Calculated properties

CsSbPo2 [P21/c] by r2SCAN+rVV10 → calculated smallest same-k valence-to-conduction gap with SOC 0.35 eV